Simulation summary

According to DFT (r2SCAN), AlCuTi4N2 (space group P-6m2) has a ⟨q_Bader⟩(Ti) of 1.42 e, a ⟨q_Bader⟩(Cu) of -1.07 e, a ⟨q_Bader⟩(Al) of -0.84 e and a ⟨q_Bader⟩(N) of -1.88 e.

At the DFT (r2SCAN) level, InZn4As3 (space group R-3m) shows a ⟨q_Bader⟩(Zn) of 0.56 e, a ⟨q_Bader⟩(In) of 0.57 e and a ⟨q_Bader⟩(As) of -0.94 e.

At the r2SCAN+rVV10 level, Au2K2Se3 (space group C2/c) shows a ⟨q_Bader⟩(K) of 0.82 e, a ⟨q_Bader⟩(Au) of -0.15 e and a ⟨q_Bader⟩(Se) of -0.45 e.

According to DFT (r2SCAN), AgPdHf (space group I4mm) has a ⟨q_Bader⟩(Hf) of 1.74 e, a ⟨q_Bader⟩(Pd) of -1.06 e and a ⟨q_Bader⟩(Ag) of -0.68 e.

At the r2SCAN+rVV10 level, C4H12AgCsN2O8S4 (space group C2/c) shows a ⟨q_Bader⟩(Cs) of 0.93 e, a ⟨q_Bader⟩(Ag) of 0.63 e, a ⟨q_Bader⟩(C) of -0.20 e, a ⟨q_Bader⟩(O) of -1.40 e, a ⟨q_Bader⟩(N) of -1.67 e and a ⟨q_Bader⟩(H) of 0.10 e.

At the DFT (r2SCAN) level, GaMg2AgS4 (space group I-42m) shows a ⟨q_Bader⟩(Ag) of 0.41 e, a ⟨q_Bader⟩(Mg) of 1.68 e, a ⟨q_Bader⟩(Ga) of 1.34 e and a ⟨q_Bader⟩(S) of -1.28 e.

According to DFT (r2SCAN), Ag2YTmSe4 (space group Cmm2) has a ⟨q_Bader⟩(Ag) of 0.27 e, a ⟨q_Bader⟩(Tm) of 1.93 e, a ⟨q_Bader⟩(Y) of 1.98 e and a ⟨q_Bader⟩(Se) of -1.11 e.

At the DFT (r2SCAN) level, In2Zn3Pt2 (space group P63/mmc) shows a ⟨q_Bader⟩(Pt) of -1.30 e, a ⟨q_Bader⟩(Zn) of 0.39 e and a ⟨q_Bader⟩(In) of 0.72 e.

According to DFT (r2SCAN), europium(II) chloride fluoride (space group P4/nmm) has a ⟨q_Bader⟩(Eu) of 1.65 e, a ⟨q_Bader⟩(Cl) of -0.81 e and a ⟨q_Bader⟩(F) of -0.84 e.

According to r2SCAN+rVV10, BaPTe3 (space group P21/c) has a ⟨q_Bader⟩(Ba) of 1.43 e, a ⟨q_Bader⟩(P) of -0.18 e and a ⟨q_Bader⟩(Te) of -0.42 e.

At the r2SCAN+rVV10 level, AgPSe3 (space group C2/m) shows a ⟨q_Bader⟩(Ag) of 0.38 e, a ⟨q_Bader⟩(P) of 0.47 e and a ⟨q_Bader⟩(Se) of -0.29 e.

According to DFT (r2SCAN), V4C3 (space group R-3m) has a ⟨q_Bader⟩(V) of 1.26 e and a ⟨q_Bader⟩(C) of -1.67 e.

According to DFT (r2SCAN), SnZn4Au2 (space group P42/mnm) has a ⟨q_Bader⟩(Au) of -0.89 e, a ⟨q_Bader⟩(Zn) of 0.33 e and a ⟨q_Bader⟩(Sn) of 0.45 e.

According to DFT (r2SCAN), Ni3Co3V2 (space group Pmmm) has a ⟨q_Bader⟩(V) of 1.12 e, a ⟨q_Bader⟩(Co) of -0.30 e and a ⟨q_Bader⟩(Ni) of -0.45 e.

According to DFT (r2SCAN), AuRu2Pa (space group P4/mmm) has a ⟨q_Bader⟩(Pa) of 1.54 e, a ⟨q_Bader⟩(Ru) of -0.37 e and a ⟨q_Bader⟩(Au) of -0.80 e.

At the DFT (r2SCAN) level, Cu2BaO2 (space group I41/amd) shows a ⟨q_Bader⟩(Ba) of 1.51 e, a ⟨q_Bader⟩(Cu) of 0.51 e and a ⟨q_Bader⟩(O) of -1.26 e.

According to DFT (r2SCAN), FeLiK2H6 (space group P-3m1) has a ⟨q_Bader⟩(K) of 0.82 e, a ⟨q_Bader⟩(Li) of 0.86 e, a ⟨q_Bader⟩(Fe) of 0.66 e and a ⟨q_Bader⟩(H) of -0.53 e.

According to DFT (r2SCAN), Sc6Ge2Te3Se (space group C2/m) has a ⟨q_Bader⟩(Sc) of 1.59 e, a ⟨q_Bader⟩(Ge) of -2.00 e, a ⟨q_Bader⟩(Te) of -1.34 e and a ⟨q_Bader⟩(Se) of -1.52 e.

According to DFT (r2SCAN), BeNaAs (space group P63/mmc) has a ⟨q_Bader⟩(Na) of 0.84 e, a ⟨q_Bader⟩(Be) of 1.54 e and a ⟨q_Bader⟩(As) of -2.37 e.

According to r2SCAN+rVV10, C8H18N4O4 (space group P21/c) has a ⟨q_Bader⟩(C) of 0.17 e, a ⟨q_Bader⟩(H) of 0.05 e, a ⟨q_Bader⟩(O) of -0.63 e and a ⟨q_Bader⟩(N) of 0.05 e.

According to DFT (r2SCAN), ordered Hf0.5Ti0.5Ru (space group Fm-3m) has a ⟨q_Bader⟩(Hf) of 1.56 e, a ⟨q_Bader⟩(Ti) of 1.45 e and a ⟨q_Bader⟩(Ru) of -1.51 e.

According to r2SCAN+rVV10, Ba2Ag3ZnSb4 (space group P-4m2) has a ⟨q_Bader⟩(Ba) of 1.32 e, a ⟨q_Bader⟩(Ag) of -0.26 e, a ⟨q_Bader⟩(Zn) of 0.26 e and a ⟨q_Bader⟩(Sb) of -0.54 e.

At the DFT (r2SCAN) level, SnZr5Sb3 (space group P63/mcm) shows a ⟨q_Bader⟩(Zr) of 1.13 e, a ⟨q_Bader⟩(Sn) of -1.04 e and a ⟨q_Bader⟩(Sb) of -1.53 e.

According to DFT (r2SCAN), SnRhTi (space group Cm) has a ⟨q_Bader⟩(Ti) of 1.43 e, a ⟨q_Bader⟩(Rh) of -1.44 e and a ⟨q_Bader⟩(Sn) of 0.01 e.